Calculated properties

When a C atom (bonded to O and S, and to N of the surface) of intact adsorbed COS on pristine TiN(100) (adsorbed at an areal density of 0.86/nm²) is calculated with RPBE ΔSCF on r2SCAN+rVV10 geometries (remark: not checked against measurements), the C 1s BE shift (adsorbate-free surface WF added, ref. C bound to O and S in COS gas) is -5.64 eV.
When a shorted FeCAP made of (001)-oriented Pca21 Hf0.5Zr0.5O2 and (111)-oriented, nitrogen-terminated TiN electrodes (8 cation planes thick, ordered alloy, rock-salt TiN strained to fit the film, abrupt single-domain model, polarization counted from cubic fluorite, with 1/2 O added and 1/2 H added for each outermost cation at its top interface, polarized away from the top interface, planes counted from the interface that the polarization points away from) is calculated with r2SCAN+rVV10 (remark: not checked against measurements; an electrode reconstructed), the mean QTAIM charge of the cations in cation plane 1 is 2.66 e, the mean QTAIM charge of the cations in cation plane 2 is 2.66 e, the mean QTAIM charge of the cations in cation plane 3 is 2.67 e, the mean QTAIM charge of the cations in cation plane 4 is 2.67 e, the mean QTAIM charge of the cations in cation plane 5 is 2.67 e and the mean QTAIM charge of the cations in cation plane 6 is 2.67 e.
When the band of the O-H stretch of hydrogen-bonded OH bonded to Si (the higher in wavenumber of 2 such; 2 modes per cell) at the reacting site before the step O-H* + (O)2Hf(C5H5)(NMe2)* → (O)3Hf(C5H5)* + HNMe2 (earlier: HfCp(NMe2)3 binds at O-H and loses NMe2 as HNMe2, then the grafted group loses NMe2 as HNMe2 to another O-H) on amorphous SiO2 with 4.1 OH per nm² (1.5 nm² cell) is calculated with r2SCAN+rVV10 (remark: such values missed their lab check in r2SCAN+rVV10; one small patch, and a learned potential made the glass), the harmonic wavenumber of the lowest mode in the band is 3600 cm^-1, the highest harmonic frequency in the band is 3625 cm^-1, the harmonic wavenumber for polarization perpendicular to the surface is 3604 cm^-1 and the harmonic wavenumber for an electric field parallel to the surface is 3612 cm^-1.
When Au/Ag(100) (single adatom) is calculated with r2SCAN+rVV10 (remark: this method missed its lab check on metal adatoms), the ΔE_ads from the free atom (negative = exothermic) is -3.392 eV.
We ran r2SCAN meta-GGA on a Ga atom (with a share of the trapped electrons; neighbours O at 1.88, 1.90 and 1.99 Å; nearest metal Zn at 2.34 Å; 4.6 Å from the defect) at interstitial H (charge -1; as a hydroxyl; nearest metals Zn at 2.5 Å, Zn at 2.6 Å, Zn at 3.0 Å, Ga at 3.0 Å and Zn at 3.2 Å) in amorphous Ga-Zn oxide (Ga:Zn = 1:1) (remark: not checked against measurements; a learned potential made the glass; metals trap two of the electrons; without the cell's charged background, about 0.2 eV higher per unit of positive charge; with the core hole its sign may differ) and found that its initial-state Ga 1s binding energy relative to the average for gallium in the defect-free film is -0.25 eV and its ΔE_B(Ga 1s, initial state) with respect to the same site in the defect-free cell is -0.45 eV.
When the etch step *Ga + *NH2 + HCl(g) → *Ga-Cl + NH3(g) (HCl turning NH2 into NH3) on (10-10)-oriented GaN with one Ga–NH2 bond per surface Ga and one N–H bond per surface N (0.99 nm² surface cell) is calculated with r2SCAN+rVV10, the Ga-Cl distance in the product between the atoms that were meant to bond is 3.80 Å.
When an O atom (bonded to 2 In and 2 Zn; 2.80 Å from the defect) at interstitial H (charge -1; as H on metal; nearest metals In at 1.9 Å, In at 2.0 Å, Zn at 2.5 Å, Zn at 2.8 Å and In at 3.0 Å) in amorphous InZnO_x (In/Zn = 2/1) is calculated with r2SCAN meta-GGA (remark: such values missed their lab check; a learned potential made the glass; usually not the lowest form at this charge), the C_Q (e²qQ/h) of ¹⁷O is 1.57 MHz and the η (EFG) is 0.82.
We ran r2SCAN+rVV10 on the reaction C=C + HBr → C(Br)-CH of one molecule with one C=C bond in hydrogenated amorphous carbon (a-C:H) with 36% H (modelled as C96H54) (at one 1.32 Å bond picked as typical, with the attacked C bonded to 3 C, and the double bond's other C to 3 C at angles of 116° and 126° to the bond, with the molecule beside it, before it reacts) (remark: the glass is a bond-switching model) and found that its distance from the attacked C to the double bond's other C is 1.32 Å, its distance between the attacked C and the Br of the molecule is 4.01 Å, its distance between the Br of the molecule and the transferred H is 1.48 Å and its distance from the double bond's other C to the transferred H is 2.75 Å.